DFT results

FeCo3Al2 (P-3m1) by r2SCAN -> volumetric mass density 7.01 g cm⁻³, formation energy ΔE_cp relative to the most competing phases 26 meV atom⁻¹, atomization energy per atom 4.75 eV/atom, DOS at E_F 0.34 per eV per atom
cubic ThRh3C (Pm-3m, cubic) by r2SCAN -> volumetric mass density 12.00 g cm⁻³, atomization energy per atom 6.40 eV/atom, DOS at E_F 1.075 per eV per atom
cubic WAl12 (Im-3, cubic) by r2SCAN -> volumetric mass density 3.93 g cm⁻³, formation energy ΔE_cp relative to the most competing phases 17 meV atom⁻¹, atomization energy per atom 3.99 eV/atom, DOS at E_F 0.27 per eV per atom; vs experiment: density = 3.869 g/cm³ (X-ray)
orthorhombic LiSc2Pt2 (Immm, orthorhombic) by r2SCAN -> volumetric mass density 9.15 g cm⁻³, formation energy ΔE_cp relative to the most competing phases 29 meV atom⁻¹, atomization energy per atom 5.24 eV/atom, DOS at E_F 0.56 per eV per atom